NH3-assisted hydrolysis of the Si–N bond in the silicon nitride cluster model Si(NH2)2F-NHSiH3 in aqueous solution, plus 3 explicit H2O, etchant conc. 1 M, proceeding associatively; ωB97M-V/C-PCM//B3LYP-D4 (remark: this method missed its lab check); relative Gibbs energy of intermediate 4 (adduct, 25 °C, separated reactants taken as zero): 26.9 kJ mol⁻¹; Gibbs free energy of the fifth transition state (Si–N bond cleavage) relative to the separated reactants at 25 °C: 40.1 kJ mol⁻¹; G(product complex) − G(separated reactants) at 25 °C: -37.5 kJ mol⁻¹
regular Si-Si bond with added 2 H near the interface of Si4O5N2 on Si(001), Si side of interface 1, d = 1.0 Å; HSE06 (remark: one site in one model); spin-only total magnetic moment of the supercell, charge state +2: 0.00 Bohr magnetons